Computed values

The Sc_Hf–Y_Hf complex in monoclinic HfO₂ (space group No. 14) (charge -1, spin 1/2, about C1 symmetry, nucleus: Y with 7 O at 2.18 to 2.37 Å, part of the defect, 3.63 Å from the atom with the most spin) was studied in hybrid DFT (HSE06) (remark: this charge is never the stable one), where its net spin on the atom (in its Voronoi cell) equals -0.001 electrons and its net d spin on the atom (in its PAW sphere) equals -0.001 electrons.
The point defect Ti_B in c-BAs (in its lowest form at each charge) was studied in hybrid DFT (HSE06) (remark: not checked against measurements), where its transition level above valence band (0/-1) equals 1.35 eV, its pressure coefficient of the transition level's height above the valence band (0/-1) equals -1 meV/GPa and its pressure coefficient of the transition level's depth below the conduction band (0/-1) equals -6 meV/GPa.
Within r2SCAN ΔSCF on HSE06 geometries, an O atom (bonded to 1 Si at 1.62 Å, 1 Ga at 2.16 Å and 1 In at 2.18 Å; bonded to the added Si; 2.5 Å into the amorphous InGa3Zn2O8 from the interface) at Si on Ga's site with added H (charge +2; 1.8 Å into the amorphous InGa3Zn2O8 from the interface) in a stack of amorphous HfO₂/amorphous InGa₃Zn₂O₈ heterostructure (remark: atoms' shifts narrowly missed their lab check; one small model of the interface; includes a wider rearrangement of the stack) is found to have a core-level O 1s binding-energy shift (relative to the same atom without the defect) of 1.18 eV.
A Ga atom (bonded to 6 O; to 5 O without the defect; 3.58 Å from the defect) at interstitial H (charge -1; as a hydroxyl; nearest metals Ga at 2.3 Å, Ga at 2.5 Å, Ga at 2.6 Å, Ga at 2.7 Å and Ga at 2.7 Å) in amorphous indium gallium oxide with an atomic In:Ga ratio of 1:5 was studied in HSE06 on r2SCAN geometries (remark: such values missed their lab check; a learned potential made the glass; metals trap two of the electrons, and in HSE06 such forms are almost never as stable as charge +1; includes a lasting rearrangement of the glass), where its quadrupole coupling C_Q of ⁷¹Ga equals -10.4 MHz.